a-Si-Al-O (cation ratio Si:Al = 85:15) by r2SCAN+rVV10 (remark: a learned potential made the glass; this method failed its lab check; its conductivities tend to be low) => thermal conductivity at 600 K from Allen-Feldman theory 1.15 W m-1 K-1
a-HZO (Zr:Hf = 93:7) by r2SCAN+rVV10 (remark: a learned potential made the glass) => mean Born effective charge of hafnium 5.02 e, mean Born effective charge of oxygen -2.59 e, mean Born effective charge of zirconium 5.19 e
amorphous silicon phosphorus aluminum oxide (Si0.55P0.23Al0.22O2.005) by r2SCAN+rVV10 (remark: a learned potential made the glass) => electronic dielectric constant εel 2.16, ε(0) 4.19
a-Te-Si-Ge (34 at.% Si and 26 at.% Ge, balance Te) by r2SCAN+rVV10 (remark: a learned potential made the glass) => electronic dielectric constant εel 13.3, ε(0) 19.2
a-Si0.495C0.505:H (7 at.% H, ρ = 2.672 g/cm³) by r2SCAN+rVV10 (remark: a learned potential made the glass) => harmonic heat capacity at 100 K 0.165 kJ/(kg K), harmonic heat capacity at 150 K 0.337 kJ/(kg K), harmonic heat capacity at 200 K 0.503 kJ/(kg K), harmonic heat capacity at 250 K 0.647 kJ/(kg K), harmonic heat capacity at room temperature 0.765 kJ/(kg K), harmonic heat capacity at 400 K 0.936 kJ/(kg K)
amorphous Hf77Si23 oxynitride with 29% N by r2SCAN+rVV10 (remark: a learned potential made the glass; this method failed its lab check; its conductivities tend to be low) => thermal conductivity at 100 K from Allen-Feldman theory 0.356 W m-1 K-1, thermal conductivity at 150 K from Allen-Feldman theory 0.487 W m-1 K-1, thermal conductivity at 200 K from Allen-Feldman theory 0.591 W m-1 K-1, thermal conductivity at 250 K from Allen-Feldman theory 0.668 W m-1 K-1, thermal conductivity at 400 K from Allen-Feldman theory 0.801 W m-1 K-1, thermal conductivity at 500 K from Allen-Feldman theory 0.844 W m-1 K-1
a-Se-Si (18 at.% Si, balance Se) by r2SCAN+rVV10 (remark: a learned potential made the glass) => gravimetric density 3.733 g/cm^3, elastic modulus 11.042 GPa, average CN 2.360, avg. bond length 2.318 Å, ΔE_form -0.180 eV/atom
a-Al21.1Hf16.4Sc4.6O30.7N27.2 by r2SCAN+rVV10 (remark: a learned potential made the glass; this method failed its lab check; its conductivities tend to be low) => thermal conductivity at 100 K from Allen-Feldman theory 0.353 W m-1 K-1, thermal conductivity at 150 K from Allen-Feldman theory 0.523 W m-1 K-1, thermal conductivity at 200 K from Allen-Feldman theory 0.659 W m-1 K-1, thermal conductivity at 250 K from Allen-Feldman theory 0.763 W m-1 K-1, thermal conductivity at 400 K from Allen-Feldman theory 0.941 W m-1 K-1, thermal conductivity at 500 K from Allen-Feldman theory 0.999 W m-1 K-1